Computed values

| Formula | Space group | Case | Theory | Remark | Surface energy [J/m²] |
|---|---|---|---|---|---|
| ScPtGe | Pnma, No. 62 | (001) slab, 14.8 Å slab | r2SCAN+SOC | doubtful: it includes the strain energy of another functional's geometry | 1.82 |
| MoCr | Pm-3m, No. 221 | (110) slab, 6.3 Å slab | PBEsol | - | 3.30 |
| Mg2IrSi2 | P4/mbm, No. 127 | (100) slab, 15.5 Å slab | r2SCAN | - | 1.74 |
| CoPd | P-3m1, No. 164 | (10-10) slab, 6.8 Å slab | PBEsol | - | 2.09 |
| Ba2PI | R-3m, No. 166 | (11-20) slab, 9.4 Å slab | vdW-DF-C09 | doubtful: it includes the strain energy of another functional's geometry | 0.73 |
| SrZrPt2 | P4/mmm | (110) surface, 4.8 Å film | HISS | doubtful: it includes the strain energy of another functional's geometry | 0.91 |
| LaPtGe3 | I4mm, No. 107 | (100) slab, 9.0 Å slab | WC | doubtful: it includes the strain energy of another functional's geometry | 0.91 |
| Co3PdNi2 | P3m1 | (11-20) surface, 5.1 Å film | EAM (force field) | - | 2.00 |
| CaIrNiP2 | I-4m2, No. 119 | (100) slab, 7.9 Å slab | PBEsol | - | 1.15 |
| Ca2LaSbO6 | P2_1/c, No. 14 | (001) slab, 12.3 Å slab | PBEsol | doubtful: the cells may differ in a second way, such as a distortion that only some of them made, so their differences needn't come from the stated change | 1.34 |
| RhCo4 | R-3m, No. 166 | (10-11) slab, 4.4 Å slab | r2SCAN | - | 2.44 |
| ordered Hg0.4Zn0.6S | Imm2, No. 44 | (010) slab, 9.9 Å slab | PET-OMat-S (machine-learned potential) | - | 0.22 |
| MgZrPtAg | F-43m | (110) surface, 9.3 Å film | BLYP | doubtful: it includes the strain energy of another functional's geometry | 0.68 |
| Ta5Mn4Fe | P4/mmm, No. 123 | (110) slab, 8.6 Å slab | HISS | doubtful: it includes the strain energy of another functional's geometry | 2.72 |
| RhPt8Al2 | C2/m, No. 12 | (001) slab, 17.7 Å slab | PET-OMAD-S (machine-learned potential) | - | 1.95 |
| NbSn2 | I4/mmm | (001) surface, 9.3 Å film | r2SCAN | - | 1.03 |
| VW2Si6 | I4/mmm, No. 139 | (110) slab, 4.5 Å slab | PET-MAD-S 1.6 (machine-learned potential) | - | 2.31 |
| CaIrGaAl | R3m, No. 160 | (11-20) slab, 8.5 Å slab | PBEsol | - | 1.37 |
| Rh2Au3Zn4 | P-3m1, No. 164 | (10-10) slab, 7.4 Å slab | r2SCAN+D3(BJ)+SOC | doubtful: it includes the strain energy of another functional's geometry | 1.93 |
| FePt2Ni2 | R3m, No. 160 | (11-20) slab, 5.3 Å slab | r2SCAN+rVV10 | doubtful: it includes the strain energy of another functional's geometry | 2.46 |
| AgPbAsS3 | P21/c | (001) surface, 7.3 Å film | PBEsol | - | 0.28 |
| Mn3Ru2CoAs3 | Amm2 | (010) surface, 16.5 Å film | MACE-MPA-0 (machine-learned potential) | - | 1.29 |
| PtPd2Al | I4/mcm | (101) surface, 8.9 Å film | PBEsol | - | 1.79 |
| YScFe2CGe2 | Cm, No. 8 | (010) slab, 5.8 Å slab | PBEsol | - | 2.28 |